Si dangling bond with N, N, O back bonds plus an extra NH2, near the interface of Si4O5N2 and Si(001), 4.1 Å into the amorphous Si4O5N2 from interface 1 | HISS (remark: one site in one model; the site was built around H, so may be tight; a lower structure may be missing; the passivant also bonds to other atoms; not checked against measurements) | dissociation energy into the defect plus a free NH2 radical (positive if bound), charge 0 conserved: 2.84 eV | binding energy (positive if bound) relative to a free NH2 radical, Fermi level at the VBM of Si: 2.79 eV | E_b (>0 bound, free NH2 radical reference) at midgap E_F of Si: 2.84 eV | E_b (>0 bound, free NH2 radical reference) with E_F at the CBM of Si: 2.84 eV
As dangling bond backed by one each of As, Ga and In, with a NH2 group added, near the interface of Al2O3 on As-terminated In0.5Ga0.5As(001), 0.9 Å into the In0.5Ga0.5As from interface 1, the upper As-terminated (001) face of In0.5Ga0.5As against Al2O3 | HISS (remark: one site in one model; the site was built around H, so may be tight; a lower structure may be missing; the passivant also bonds to other atoms; its depth differs with its charge; not checked against measurements) | binding energy (positive if bound) relative to a free NH2 radical, Fermi level at mid-gap of In0.5Ga0.5As: 2.76 eV | binding energy (positive if bound) relative to a free NH2 radical, Fermi level at the CBM of In0.5Ga0.5As: 2.34 eV
Ga dangling bond (backed by three N) with added NH2 near the interface of Al2O3 on Al0.25Ga0.75N(0001), 0.8 Å into the Al0.25Ga0.75N from interface 1, the Ga face, (0001), of Al0.25Ga0.75N against Al2O3 | HSE06 (remark: one site in one model; the site was built around H, so may be tight; a lower structure may be missing; its depth differs with its charge; not checked against measurements) | dissociation energy into the defect plus a free NH2 radical (positive if bound), charge +1 conserved: 0.82 eV
three-N-backbonded Si dangling bond plus NH2 near the interface between Si3N4 and the polar faces of GaN, 5.1 Å into the amorphous Si3N4 from interface 2, the N face, (000-1), of GaN against Si3N4 | HSE06 (remark: one site in one model; the site was built around H, so may be tight; a lower structure may be missing; not checked against measurements) | dissociation energy into the defect plus a free NH2 radical (positive if bound), charge 0 conserved: 4.18 eV | binding energy of NH2 (positive for bound) referenced to the free NH2 radical, E_F at the valence-band maximum of GaN: 2.59 eV | binding energy (positive if bound) relative to a free NH2 radical, Fermi level at mid-gap of GaN: 4.18 eV | binding energy (positive if bound) relative to a free NH2 radical, Fermi level at the CBM of GaN: 3.89 eV